triclinic gallium niobium oxide (Ga2Nb11O18) in #2
functional: DFT-r2SCAN
compression modulus: 141 GPa

tetragonal intermetallic NiIr4Ga3 in #139
functional: DFT-r2SCAN
remark: the magnetic order is undecided
maximum local magnetic moment: 1.09 μ_B
J_s: 0.18 T
Fermi-level spin polarization magnitude: 25 %